First-principles data

formula	space group	system	method	remark	result
ordered PbSe₀.₇₅Te₀.₂₅	Imm2, #44	-	hybrid DFT (HSE06)	-	theoretical largest energy gap near the Fermi level 0.493 eV; theoretical E_gap (HOMO-LUMO) 0.493 eV
Ra₂ZrO₄	I4/mmm, #139	-	M06-SX	-	theoretical largest energy gap near the Fermi level 4.884 eV; theoretical E_gap (HOMO-LUMO) 4.884 eV
Fe₂NiAs	I4̄, #82	-	DFT-PBEsol	without LO-TO splitting	ω_max(Γ) 348 cm^-1
YCuSi	P-6m2	neutral Si vacancy, 36-atom cell	r2SCAN+SOC	-	electronic density of states near the Fermi level (within about 0.4 eV) 0.536 states/eV per atom
alpha-uranyl oxide	P3̄m1, #164	(101̄0) face, film 19.5 angstroms in thickness	DFT-PBEsol	-	VBM depth below vacuum 7.4 eV
Rb₂VMnF₆	Fm3̄m, #225	neutral vacancy on the F sublattice (v_F), 30-site supercell	DFT-PBEsol	-	net μ_spin per cell 5 μ_B; largest local spin magnetic moment μ_spin 4.060 μ_B
PtCu₃Al	R3m, #160	neutral vacancy on the Cu sublattice (VCu) (next to 3 Al, 6 Cu and 3 Pt), 35-site supercell	DFT (r2SCAN)	-	mean radial displacement of the defect's first coordination shell (positive outward) -0.013 Å; greatest distance moved by any host atom 0.029 Å
BiSb7O12	P1	-	DFT-PBEsol	-	calculated density 6.573 g/cm³; average nearest-neighbor distance 2.048 Å; cell length a 5.601 Å; unit cell dimension b 7.252 Å; c-axis lattice parameter 8.353 Å; mean bond length at the Bi site for 5-fold coordination 2.336 Å
ordered Mg₀.₂Cd₀.₈Se₀.₄Te₀.₆	Cm, #8	(010) face, film 8.9 angstroms in thickness	HISS	doubtful: it includes the strain energy of another functional's geometry	surface energy per unit area 0.3 J m-2
TaTi3C4	Cmmm	Sc substituting for Ti (site 1 of 2), 1 in 12	hybrid DFT (HSE06)	-	electronic density of states near the Fermi level (within about 0.4 eV) 0.151 states/eV per atom
NaGaGeS₄	I4̄, #82	Fe at the Ge position (FeGe), 1 out of 4	DFT-PBEsol	-	net μ_spin per cell 4 μ_B; largest local spin magnetic moment μ_spin 2.774 μ_B
LaCo₄Al	P6̄m2, #187	Sr at the La position (SrLa), 1 out of 6	DFT (r2SCAN)	-	electronic density of states near the Fermi level (within about 0.4 eV) 0.841 states/eV per atom; spin polarization near the Fermi level -49.52 %; net μ_spin per cell 32.09 μ_B; largest local spin magnetic moment μ_spin 1.839 μ_B
TaPdNiTe₃	P2₁/m, #11	freestanding sheet, number of layers: 1	PBEsol+DMFT	-	largest local d moment surviving at long times in the paramagnet 0.052 μ_B; highest instantaneous on-site magnetic moment of the d electrons 0.979 μ_B; quasiparticle mass enhancement 1/Z 1.092
La3YSb4	Cmmm	-	rev-vdW-DF2	-	electronic density of states near the Fermi level (within about 0.4 eV) 0.183 states/eV per atom
ordered WReS₀.₅Se₃.₅	P1, #1	neutral vacancy on the Se sublattice (VSe) (site 6 of 7), vs. pure elements, 24 atoms/cell	rVV10	-	formation energy 2.1 eV
TiNb₄Ge₃	I4/mcm, #140	(100) face, film 10.1 angstroms in thickness	hybrid DFT (HSE06)	doubtful: it includes the strain energy of another functional's geometry	surface energy per unit area 2.6 J m-2